According to HSE, Cs3Ag3As2 (R-3m) has a calculated energy gap of 2.08 eV. According to r2SCAN+rVV10, the Nb-Ni compound NbNi<sub>3</sub> (R-3m) has a DOS within ~0.4 eV of E<sub>F</sub> of 0.755 states/eV per atom. At the vdW-DF2 level, the neutral Cu vacancy in Au-Cu-In compound AuCuIn<sub>4</sub> (P4/mmm) (relative to the pure elements, supercell of 24 atoms) (remark: doubtful: it includes the strain energy of another functional's geometry) shows a formation energy E<sub>f</sub> of -0.23 eV. According to vdW-DF-cx, strontium lead copper oxide (Sr<sub>3</sub>PbCu<sub>2</sub>O<sub>6</sub>) (C2) has a total magnetic moment per atom of 0.00 μB per atom. According to optB88-vdW, a neutral Ga-on-Cr antisite in CrGaAl2 (I4/mmm) (32-atom cell) has a DOS within ~0.4 eV of E<sub>F</sub> of 0.404 states/eV per atom, a spin polarization ratio near the Fermi energy of 4.96 %, a net spin magnetic moment per cell of 3.005 μ_B and a maximum site-projected spin moment of 2.015 μ_B. At the bond-order (force field) level, ordered Zn<sub>0.25</sub>Cd<sub>0.75</sub>Te (P1) shows a ΔH<sub>mix</sub> relative to ZnTe (I4/m) and CdTe (I4/m) of 27.86 meV/atom. According to r²SCAN, the (110) surface of Mg-Hf compound Mg<sub>5</sub>Hf<sub>3</sub> (P4/mmm) (slab thickness = 8.8 Å) has an E<sub>vac</sub> − E<sub>F</sub> of 3.76 eV. At the GGA-PBEsol level, a neutral O vacancy (site 2 of 3) in a sheet of As2O3 (20-atom cell, O-rich) shows a formation energy E<sub>f</sub> of 2.99 eV. At the GGA-PBEsol level, a neutral Rh antisite on the Cu site in Ti<sub>2</sub>MnRh<sub>2</sub>CuGa<sub>2</sub> (P-4m2) (32-site supercell) shows a DOS within ~0.4 eV of E<sub>F</sub> of 0.416 states/eV per atom. At the TM level, the Au-Sn-Bi compound Au<sub>2</sub>SnBi<sub>2</sub> (P2<sub>1</sub>/m) shows a DOS within ~0.2 eV of E<sub>F</sub> of 0.395 states/eV per atom. According to PET-OMat-S (machine-learned potential), TiAg2Cu3Al4 (Cm) has a lowest ω<sub>opt</sub>(Γ) (< 0 if imaginary) of 68.71 cm^-1. According to LDA, Mg substituting for Sb in BaAgSbSe3 (P21/m) (1 in 4) (remark: doubtful: it includes the strain energy of another functional's geometry) has a substitution energy of -1.68 eV. According to rev-vdW-DF2, the (100) surface of tungsten nickel phosphide (W<sub>2</sub>NiP<sub>3</sub>) (C2/m) (slab thickness = 18.2 Å) (remark: doubtful: it includes the strain energy of another functional's geometry) has an E<sub>surf</sub> of 2.16 J m-2. At the LDA level, Ru₄IrNiAl₄(110) surface (P4mm) (8.3 Å film) shows an E<sub>vac</sub> − E<sub>F</sub> of 5.15 eV. According to r²SCAN, a neutral Pd antisite on the Au site (site 2 of 3) in Pd-Au compound PdAu<sub>3</sub> (Pmm2) (32-atom supercell, Au-rich conditions) has a formation energy E<sub>f</sub> of 0.18 eV. At the PET-MAD-S 1.6 (machine-learned potential) level, a neutral Ca vacancy (site 2 of 2) in SrCa2YSe4 (P2/m) (32-atom cell, from the pure elements) shows a formation energy E<sub>f</sub> of 1.43 eV. According to r²SCAN, the (110) surface of Y-Pd-Ag compound Y<sub>3</sub>PdAg<sub>2</sub> (P4/mmm) (slab thickness = 5.0 Å) has a DOS within ~0.2 eV of E<sub>F</sub> of 0.899 states/eV per atom. At the SG4 level, the Ti-Mo-Ir compound Ti<sub>4</sub>MoIr<sub>3</sub> (Fmmm) shows a DOS within ~0.4 eV of E<sub>F</sub> of 0.615 states/eV per atom. According to r²SCAN, the (110) surface of Ca-Zn-In compound CaZnIn<sub>4</sub> (Cmcm) (slab thickness = 13.0 Å) has a ⟨d<sub>NN</sub>⟩ of 2.889 Å, a distance between the top and bottom atomic planes of the slab of 12.22 Å and a shortest interatomic distance of 2.722 Å. According to r2SCAN+rVV10, the neutral Cr vacancy (site 1 of 2) in chromium bismuth selenide (Cr<sub>4</sub>BiSe<sub>8</sub>) (R-3m) (26-site supercell) has a DOS within ~0.4 eV of E<sub>F</sub> of 0.509 states/eV per atom, a spin polarization ratio near the Fermi energy of 52.57 %, a net spin magnetic moment per cell of 16.82 μ_B and a maximum site-projected spin moment of 3.014 μ_B. At the r2SCAN+SOC level, an ordered Sr<sub>1.5</sub>Ca<sub>0.5</sub>Zn(110) slab (P4/mmm) (slab thickness = 10.9 Å) shows an E<sub>vac</sub> − E<sub>F</sub> of 2.72 eV. According to r2SCAN+SOC, a La-on-Ti substitution in L12 TiPt<sub>3</sub> (Pm-3m) (1 out of 8) (remark: doubtful) has a substitution energy of 0.72 eV. At the HSE level, the (100) surface of Sc5AsSe4 (Immm) (7.6 Å film) shows an E<sub>vac</sub> − E<sub>F</sub> of 3.38 eV. At the r²SCAN level, an ordered NbW<sub>0.5</sub>Mo<sub>1.5</sub>(010) slab (Cmmm) (slab thickness = 13.5 Å) (remark: doubtful) shows a DOS within ~0.2 eV of E<sub>F</sub> of 0.587 states/eV per atom. At the rev-vdW-DF2 level, the (100) surface of Pd3Sn (I4/mmm) (8.1 Å film) shows a DOS within ~0.2 eV of E<sub>F</sub> of 0.514 states/eV per atom. At the r²SCAN level, a Ga-on-Ge substitution (site 2 of 4) in tin germanide (Sn<sub>3</sub>Ge<sub>4</sub>) (R-3m) (1 out of 24) shows a DOS within ~0.4 eV of E<sub>F</sub> of 0.117 states/eV per atom. At the HSE level, AcMoGeO6 (P312) shows a maximum site-projected spin moment of 0.839 μ_B. According to LDA, the neutral Cu vacancy in ordered Cs<sub>0.5</sub>Li<sub>0.5</sub>CuBr<sub>2</sub> (I222) (32-site supercell) (remark: doubtful) has a net spin magnetic moment per cell of 0.939 μ_B. According to GGA-PBEsol, the W-Re-Sn compound WReSn (I4/mmm) has a volume of 18.0 Å³ per atom. According to r²SCAN, the Ba-Rh-Zn compound BaRh<sub>2</sub>Zn (R3m) has a volume of 23.2 Å³ per atom. At the r2SCAN+D3(BJ)-ATM+SOC level, a neutral As antisite on the Ca site in calcium palladium silver arsenide (Ca<sub>2</sub>Pd<sub>3</sub>AgAs<sub>4</sub>) (P-4m2) (40-site supercell) shows a DOS within ~0.4 eV of E<sub>F</sub> of 0.339 states/eV per atom. According to HSE, the (110) surface of Ba-Cu-Sn compound BaCuSn (C2/m) (slab thickness = 16.6 Å) has an E<sub>vac</sub> − E<sub>F</sub> of 2.54 eV.